DFT results

PBEsol run on RhPd3(100) surface [I4/mmm], 5.8-Å-thick slab finished: magnetic moment per atom = 0.15 Bohr magnetons per atom
HSE06 run on TiAu3Zn3(0001) surface [R-3], 12.0-Å-thick slab finished: magnetic moment per atom = 0.16 Bohr magnetons per atom
r2SCAN run on K3ReH6 [Fm-3m] finished: magnetic moment per atom = 0.20 Bohr magnetons per atom
LDA run on WCo2Pt(100) surface [I-4m2], 9.1-Å-thick slab finished: magnetic moment per atom = 0.41 Bohr magnetons per atom
HISS run on Ru3Co3Ni2Al4(100) surface [P2/m], 6.1-Å-thick slab finished: magnetic moment per atom = 0.69 Bohr magnetons per atom
HSE06 run on Fe3Ni4Ga [Fmmm] (remark: doubtful: the cells may be in different spin or electronic states, so their differences needn't come from the stated change) finished: magnetic moment per atom = 1.43 Bohr magnetons per atom
PBEsol run on CsCl-type ScCo(110) surface, 8.7-Å-thick slab (remark: doubtful) finished: magnetic moment per atom = 0.10 Bohr magnetons per atom
r2SCAN run on BiMnSe3(010) surface [P21/m], 12.7-Å-thick slab finished: magnetic moment per atom = 0.68 Bohr magnetons per atom